Computed values

orthorhombic C5H9N2O8Sm [C2221]; r²SCAN+rVV10; hole mass (along c) 4.3 m_e; hole mass (along b) 16 m_e; hole mass (along a) 16 m_e
trigonal RaPbSn [P3m1]; DFT (r2SCAN); hole mass (in the ab plane) 0.076 m_e; hole mass (along c) 0.23 m_e
triclinic Nd2As4O9 [P-1]; DFT (r2SCAN); hole mass (at 7° from the normal to the ab plane) 1.0 m_e; hole mass (at 5° from the normal to the ac plane) 5.0 m_e; hole mass (at 4° from a) 5.4 m_e
tetragonal Tl2BeGeTe4 [I-42m]; r²SCAN+rVV10; hole mass (in the ab plane) 0.38 m_e; hole mass (along c) 3.8 m_e
monoclinic C12H13NO3 [P21]; r²SCAN+rVV10; hole mass (along [10−1]) 8.4 m_e; hole mass (along b) 14 m_e
triclinic AgNi(SO4)F [P-1]; r²SCAN+U; hole mass (at 4° from the normal to the ac plane) 20 m_e; hole mass (at 12° from [101]) 21 m_e
orthorhombic LiAuThTe3 [Cmcm]; r²SCAN+rVV10; hole mass (along a) 0.22 m_e; hole mass (along c) 0.98 m_e
hexagonal Pr3WO6Cl3 [P63/m]; DFT (r2SCAN); hole mass (in the ab plane) 5.9 m_e; hole mass (along c) 0.98 m_e
Ag2SbBS4 [Pmn21]; DFT (r2SCAN); hole mass (along c) 0.66 m_e; hole mass (along b) 0.74 m_e; hole mass (along a) 1.3 m_e
Sr2TbPaP4 [P2/m]; r²SCAN+rVV10; hole mass (at 12° from [101]) 0.24 m_e; hole mass (along b) 0.59 m_e; hole mass (at 10° from [10−1]) 2.1 m_e
monoclinic C8H14N2O7S2 [P2/c]; r²SCAN+rVV10; hole mass (along a) 7.9 m_e; hole mass (along b) 15 m_e
orthorhombic MgFeScO4 [Imma]; r²SCAN+U; hole mass (along b) 1.4 m_e; hole mass (along a) 3.4 m_e; hole mass (along c) 20 m_e
KTlHgS2 [P2/c]; r²SCAN+rVV10; hole mass (at 16° from [10−1]) 0.69 m_e; hole mass (along b) 0.74 m_e; hole mass (at 22° from [101]) 0.90 m_e
triclinic Cs2MoBrCl6 [P-1]; r²SCAN+U+rVV10; hole mass (at 5° from [011]) 1.1 m_e; hole mass (at 3° from the normal to the bc plane) 4.7 m_e; hole mass (at 8° from [01−1]) 7.6 m_e
hexagonal La3MgAlSe7 [P63]; r²SCAN+rVV10; hole mass (in the ab plane) 1.2 m_e; hole mass (along c) 0.94 m_e
LaTaO4 [P2/c]; DFT (r2SCAN); hole mass (at 34° from a) 1.3 m_e; hole mass (along b) 2.8 m_e; hole mass (at 34° from the normal to the ab plane) 3.3 m_e